{"formula": "ScFeSi(100) slab", "sg": "I4/mmm, no. 139", "case": "film 7.7 angstroms in thickness", "xc": "DFT (PBEsol)", "density of states within about 0.2 eV of the Fermi level [states/eV per atom]": 0.844, "spin polarisation near the Fermi level [%]": -36.82, "largest spin moment on one atom [μB]": 1.324}
{"formula": "CdZnSSe", "sg": "Pm, no. 6", "case": "neutral Se vacancy (site 1 of 4), 32-atom supercell", "xc": "HSE06 hybrid DFT", "mean outward shift of the defect site's first shell of neighbours [Å]": -0.232, "largest shift of a host atom [Å]": 0.555}
{"formula": "BaSrGe₃", "sg": "C2/c, no. 15", "case": "Bi-on-Ge substitution (site 2 of 3), 1 out of 18", "xc": "PET-OMat-S (machine-learned potential)", "substitution energy [eV]": 0.2}
{"formula": "MgHg₂SSe₂", "sg": "Cmc2₁, no. 36", "case": "Bi-on-Hg substitution, 1 out of 12", "xc": "DFT (PBEsol)", "remark": "doubtful: it relaxed to a cell whose proportions differ from the given one's by over 8%", "substitution energy [eV]": 0.8}
{"formula": "scandium antimonide(11-20) slab", "sg": "P6₃/mmc, no. 194", "case": "film 8.2 angstroms in thickness", "xc": "mBEEF", "electron affinity [eV]": 4.5}
{"formula": "BaPdP", "sg": "I4₁md, no. 109", "xc": "r²SCAN+SOC", "density of states within about 0.2 eV of the Fermi level [states/eV per atom]": 0.576}
{"formula": "CuAuO2", "sg": "P63/mmc", "case": "(10-10) surface, 5.2 Å film", "xc": "r2SCAN meta-GGA", "surface energy [J/m²]": 0.5}
{"formula": "Sr5CaO6", "sg": "C2/m", "case": "S substituting for O (site 2 of 2), 1 in 24", "xc": "r2SCAN meta-GGA", "substitution energy [eV]": 2.4}